Calculated properties

crystal & space group & functional & isotropic aggregate V$_{S}$ [km/s] & Debye temperature (elastic) [K] \\
\hline
W$_{2}$Pt$_{6}$CuAg$_{3}$ intermetallic & I4mm, No. 107 & EAM (force field) & 1.619 & 218.7 \\
Cu$_{8}$Li$_{3}$Zn$_{3}$ intermetallic & C2/m, No. 12 & PET-MAD-S 1.6 (machine-learned potential) & 2.549 & 369.4 \\
Ag$_{4}$TiSiTe$_{6}$ & Cm, No. 8 & SevenNet-0 (machine-learned potential) & 1.215 & 129.1 \\
Co$_{6}$PdPt$_{3}$Ni$_{6}$ intermetallic & Fmm2, No. 42 & EAM (force field) & 2.221 & 327.3 \\
cesium rubidium palladium selenide Cs$_{3}$RbPd$_{2}$Se$_{4}$ & Cm, No. 8 & SevenNet-l3i5+D3(BJ) (machine-learned potential) & 1.421 & 150.3 \\
Sr$_{3}$In$_{3}$SnGe$_{2}$H$_{3}$ & R3, No. 146 & PET-OMAD-S+D3(BJ) (machine-learned potential) & 2.237 & 268.2 \\
Ba2ZnAgPb2 & C2/m & SevenNet-l3i5 (machine-learned potential) & 1.372 & 140.6 \\
manganese rhodium antimonide Mn$_{2}$Rh$_{3}$Sb & P$\bar{3}$m1, No. 164 & GGA-PBEsol & 1.855 & 256.5 \\
Sc$_{4}$AgCu intermetallic & P4/mmm, No. 123 & GGA-PBEsol & 2.580 & 316.1 \\
Ca$_{3}$Au$_{6}$Si$_{5}$Ge & Fmm2, No. 42 & PET-OMat-S (machine-learned potential) & 1.710 & 212.5 \\
Al$_{2}$In$_{3}$GaN$_{2}$As$_{4}$ & Cm, No. 8 & PET-OMAD-S (machine-learned potential) & 2.142 & 261.6 \\
Cd$_{4}$Zn$_{2}$Se$_{3}$STe$_{2}$ & Cm, No. 8 & MACE-MPA-0 (machine-learned potential) & 1.648 & 178.2 \\